VPd6CuAu (Cm); hybrid DFT (HSE06) (remark: doubtful: it includes the strain energy of another functional's geometry); mixing enthalpy with respect to C2/m VPd6Au2 and C2/m VPd6Cu2 -29.10 meV per atom